Calculated properties

Task: estimate the r²SCAN result for TiV8 (I4/mmm).
Answer: shear modulus 52 GPa and Young's modulus 137 GPa